{"formula": "Ni4BeB4", "sg": "C2/c", "xc": "r2SCAN meta-GGA", "mean atomic volume [Å³ per atom]": 8}
{"formula": "Ca2CdUO6", "sg": "P2_1/c", "xc": "r2SCAN meta-GGA", "ΔH_f [eV/atom]": -3.0}